Q: What does GGA-PBEsol give for GaTaZr [No. 74]?
A: The lowest zone-center optical phonon frequency (negative if imaginary) is 84.52 cm^-1, the λep is 0.545 and the mean free path le of conduction electrons at room temperature is 3.111 nm.

Task: estimate the HISS result for ordered Ga₀.₈Al₀.₂Sb [No. 82].
Answer: lowest zone-center optical phonon frequency (negative if imaginary) 78.54 cm^-1

Q: What does HSE06 hybrid DFT give for Ti₃VC₄ [No. 139]?
A: The lowest zone-center optical phonon frequency (negative if imaginary) is 256.4 cm^-1.

Q: What does GGA-PBEsol give for InGa3P3Sb [Pm] (+6.75% shear strain between [010] and [100])?
A: The lowest zone-center optical phonon frequency (negative if imaginary) is 44.11 cm^-1.

Q: What does GGA-PBEsol give for AuPdIn2 [Pm] (remark: doubtful: it relaxed to a cell whose proportions differ from the given one's by over 8%)?
A: The lowest zone-center optical phonon frequency (negative if imaginary) is 56.32 cm^-1.

Q: What does MACE-MPA-0 (machine-learned potential) give for Ni₂TaSi₂ [No. 139]?
A: The lowest zone-center optical phonon frequency (negative if imaginary) is 72.53 cm^-1.

Q: What does GFN1-xTB (tight binding) give for GaInPAs [No. 156]?
A: The lowest zone-center optical phonon frequency (negative if imaginary) is 26.34 cm^-1.

Task: estimate the GGA-PBEsol result for ordered AgCl₀.₇₅Br₀.₂₅ [No. 121] (-1.5% uniaxial strain along [001]).
Answer: lowest zone-center optical phonon frequency (negative if imaginary) 15.26 cm^-1

Task: estimate the r2SCAN meta-GGA result for ordered Hg₀.₈Mg₀.₂S [No. 160].
Answer: lowest zone-center optical phonon frequency (negative if imaginary) 18.66 cm^-1 and lattice thermal conductivity perpendicular to the c axis at room temperature 1.607 W/m·K

Q: What does HSE06 hybrid DFT give for ordered VW₀.₅Mo₀.₅ [No. 225] (at 6 GPa)?
A: The lowest zone-center optical phonon frequency (negative if imaginary) is 193.4 cm^-1.

Task: estimate the PET-OMAD-S (machine-learned potential) result for ordered Sn₀.₁₂₅Ge₀.₁₂₅Si₀.₇₅ [No. 111].
Answer: lowest zone-center optical phonon frequency (negative if imaginary) 72.19 cm^-1

Q: What does PET-MAD-S 1.6 (machine-learned potential) give for CaK₂H₃F [No. 71]?
A: The lowest zone-center optical phonon frequency (negative if imaginary) is 60.63 cm^-1.

Task: estimate the GGA-PBEsol result for Al₃GaAsSb₃ [No. 156] (+2.4% uniaxial strain along [0001]).
Answer: lowest zone-center optical phonon frequency (negative if imaginary) 41.51 cm^-1

Q: What does vdW-DF2 give for CaNaRb₂F₆ [No. 225] (at 6 GPa)?
A: The lowest zone-center optical phonon frequency (negative if imaginary) is -46.00 cm^-1.

Task: estimate the PET-OMat-S (machine-learned potential) result for CaAuSb [P63mc] (-2.4% uniaxial strain along [1-100]).
Answer: lowest zone-center optical phonon frequency (negative if imaginary) 47.04 cm^-1

Task: estimate the r2SCAN meta-GGA result for CaFeF6 [R-3].
Answer: lowest zone-center optical phonon frequency (negative if imaginary) -703.5 cm^-1